Formula & Space group & System & Functional & Remark & Surface energy [J/m²] \\
\hline
Bi$_{3}$Se$_{2}$Br(041) surface & Cmmm & - & r²SCAN+rVV10 & perhaps lowered by a distortion & 0.15 \\
LiIr$_{4}$Al$_{3}$(116) surface & I4/mmm & - & r2SCAN & - & 2.58 \\
Zn$_{2}$Sn$_{3}$O$_{8}$(10$\bar{1}$3) surface & P6$_{3}$mc & - & r2SCAN & may be polar & 1.09 \\
TaIr8As23 & Pm & (010) surface & r2SCAN & may be polar & 1.11 \\
GdNi$_{2}$Sn(111) surface & Fm$\bar{3}$m & - & r2SCAN & - & 1.16 \\
Ti$_{3}$MoIr$_{2}$(20$\bar{2}$1) surface & P$\bar{3}$m1 & - & r2SCAN & - & 3.00 \\
Cu$_{2}$ZnSnSe$_{3}$S(10$\bar{1}$) surface & P1 & - & r2SCAN & - & 0.43 \\
Hf3Ta2Ge3 & P63/mcm & (10-11) surface & r2SCAN & - & 2.18 \\
Hf$_{2}$Se$_{3}$(010) surface & Cc & - & r2SCAN & - & 0.66 \\
Sc$_{2}$O$_{2}$(TeO$_{3}$) & P2$_{1}$/c & (100) surface & r2SCAN & - & 0.60 \\
Th5AsS4 & Immm & (011) surface & r2SCAN & - & 1.08 \\
W$_{2}$Mo(010) surface & Fmmm & - & r2SCAN & - & 3.36 \\
NaNbO3 & R3c & (11-20) surface & r²SCAN+rVV10 & - & 1.30 \\
ZnAlSbTe(0001) surface & R3m & - & r²SCAN+rVV10 & - & 0.25 \\
rhombohedral KNbO3 & R3m & (12-32) surface & r2SCAN & - & 0.99 \\
CaSc2O4 & Pnma & (001) surface & r²SCAN+rVV10 & - & 1.39 \\
Ag2O3 & Fdd2 & (311) surface & r2SCAN & may be polar & 0.95 \\
BaMg$_{4}$Si$_{3}$(102) surface & P4/mmm & - & PBEsol & - & 0.78 \\
SrCuScTe$_{3}$(011) surface & Cmcm & - & r2SCAN & - & 0.35 \\
Li$_{2}$Ag$_{4}$In$_{3}$(203) surface & C2/m & - & r2SCAN & - & 0.69 \\
Hf$_{5}$ZrC$_{5}$(10$\bar{1}$) surface & Cm & - & r2SCAN & - & 1.98 \\
CaRu4As12 & Im-3 & (100) surface & r2SCAN & - & 0.97 \\
Zn$_{15}$PdO$_{16}$($\bar{1}$21) surface & P1 & - & r2SCAN & - & 1.07 \\
Sr$_{2}$LaBiO$_{6}$(11$\bar{3}$) surface & P2$_{1}$/c & - & r²SCAN+rVV10 & - & 1.07 \\
Pb$_{3}$TiO$_{5}$(101) surface & P2$_{1}$ & - & r2SCAN & - & 0.30 \\
ThCr2Si2-type YIr$_{2}$Si$_{2}$(001) surface & - & - & r2SCAN & - & 1.69 \\
Hg3Cd8WTe12 & P1 & (10-1) surface & r²SCAN+rVV10 & - & 0.32 \\
Fe3In2 & R-3m & (10-11) surface & r2SCAN & - & 1.16 \\
ordered Hg$_{0.25}$Zn$_{0.75}$O(310) surface & Pm & - & r2SCAN & - & 0.83 \\
NiAs-type ZrTe(10$\bar{1}$2) surface & - & - & r2SCAN & - & 0.76 \\
La$_{5}$Te$_{7}$(12$\bar{1}$) surface & P$\bar{1}$ & - & r²SCAN+rVV10 & - & 0.47 \\
ZrFeIr(001) surface & Imma & - & r2SCAN & - & 2.41 \\